DFT results

trigonal yttrium oxyfluoride, rhodium replacing yttrium (Rh(Y)) / DD-RSH-CAM (remark: this charge state isn't settled) / distance from the Rh atom to its nearest neighbour, O (charge +4): 1.86 Å / displacement of the Rh atom from the lattice site (charge +4): 0.61 Å